rock-salt MgO supercell with 8 of its 16 Mg atoms replaced by Sr, one SQS supercell relaxed to zero stress, P1 symmetry, pseudocubic a ≤ b ≤ c by DFT-LDA (remark: the same calculation in PBEsol on the r2SCAN+rVV10 structure missed its lab check) -> high-frequency dielectric constant along a 3.66, optical dielectric constant along the b axis 3.64, ε$_{∞}$ along c 3.63
rock-salt MgO with 2 Be for Mg in 16 formula units, one quasi-random cell, (001) film at +1% biaxial strain, space group P1, pseudocubic axes a ≤ b by DFT-LDA (remark: the same calculation in PBEsol on the r2SCAN+rVV10 structure missed its lab check) -> high-frequency dielectric constant along a 3.15, optical dielectric constant along the b axis 3.17, ε$_{∞}$ along c 3.13
perovskite CaTiO3 with 1 Al for Ti and 1 interstitial H in 8 formula units, lowest arrangement found, stress-free, space group P1, pseudocubic axes a ≤ b ≤ c by DFT (PBEsol) (remark: the same calculation in PBEsol on the r2SCAN+rVV10 structure missed its lab check) -> high-frequency dielectric constant along a 5.76, optical dielectric constant along the b axis 5.81, ε$_{∞}$ along c 5.73
Sc/Ta co-substituted anatase TiO$_{2}$ with 2 Sc and 2 Ta on the Ti sublattice per 8 f.u., lowest-energy config. found, stress = 0, SG P-1, ideal anatase axes, a ≤ b by DFT (PBEsol) (remark: the same calculation in PBEsol on the r2SCAN+rVV10 structure missed its lab check) -> high-frequency dielectric constant along a 5.59, optical dielectric constant along the b axis 5.69, ε$_{∞}$ along c 5.22
Al-doped anatase TiO$_{2}$ with 2 Al substituting for Ti and 1 oxygen vacancy per 8 formula units, single quasirandom supercell with P-1 symmetry at zero stress, a ≤ b along the ideal anatase axes by DFT (PBEsol) (remark: the same calculation in PBEsol on the r2SCAN+rVV10 structure missed its lab check; the anatase cell is partly reconstructed) -> high-frequency dielectric constant along a 5.44, optical dielectric constant along the b axis 5.44, ε$_{∞}$ along c 5.52
Sn-doped rutile TiO$_{2}$ (1 Sn replacing Ti in 8 formula units), (001)-oriented film under -2% epitaxial strain, C2/m symmetry, axes of the ideal rutile cell, a ≤ b by DFT (PBEsol) (remark: the same calculation in PBEsol on the r2SCAN+rVV10 structure missed its lab check; functionals give different space groups) -> high-frequency dielectric constant along a 6.94, optical dielectric constant along the b axis 6.94, ε$_{∞}$ along c 8.02
rutile-phase TiO$_{2}$ containing 1 Sc in place of Ti and 1 Cl in place of O per 8 formula units, lowest-energy arrangement identified, zero stress, space group Cm (No. 8), axes of the ideal rutile cell with a ≤ b by DFT-LDA (remark: the same calculation in PBEsol on the r2SCAN+rVV10 structure missed its lab check) -> high-frequency dielectric constant along a 6.58, optical dielectric constant along the b axis 6.51, ε$_{∞}$ along c 7.43
a (001) superlattice of rutile TiO2 and HfO2, 7 and 1 cation planes in turn, stress-free, space group Pmna, the ideal rutile cell's axes a ≤ b by DFT-LDA (remark: the same calculation in PBEsol on the r2SCAN+rVV10 structure missed its lab check) -> high-frequency dielectric constant along a 6.91, optical dielectric constant along the b axis 6.91, ε$_{∞}$ along c 8.13
perovskite SrTiO3 with 6 La for Sr and 6 Al for Ti in 8 formula units, one quasi-random cell, stress-free, space group Ama2, pseudocubic axes a ≤ b ≤ c by DFT (PBEsol) (remark: the same calculation in PBEsol on the r2SCAN+rVV10 structure missed its lab check) -> high-frequency dielectric constant along a 5.02, optical dielectric constant along the b axis 5.00, ε$_{∞}$ along c 5.00
a (100) superlattice of rutile TiO2 and ZrO2, 3 and 3 cation planes in turn, stress-free, space group P2, the ideal rutile cell's axes by PBEsol on r2SCAN+rVV10 geometries (remark: this method missed its lab check) -> high-frequency dielectric constant along a 5.84, optical dielectric constant along the b axis 5.95, ε$_{∞}$ along c 6.28
Zr-doped rutile TiO$_{2}$ (1 Zr replacing Ti in 8 formula units), stress-free, space group C2/m, the ideal rutile cell's axes a ≤ b by DFT (PBEsol) (remark: the same calculation in PBEsol on the r2SCAN+rVV10 structure missed its lab check) -> high-frequency dielectric constant along a 6.72, optical dielectric constant along the b axis 6.72, ε$_{∞}$ along c 8.09
perovskite polymorph of SrTiO$_{3}$, (001) film clamped to the lattice of SrNbO3, space group Ima2, pseudocubic axes a ≤ b by DFT-LDA (remark: the same calculation in PBEsol on the r2SCAN+rVV10 structure missed its lab check) -> high-frequency dielectric constant along a 5.54, optical dielectric constant along the b axis 5.54, ε$_{∞}$ along c 5.99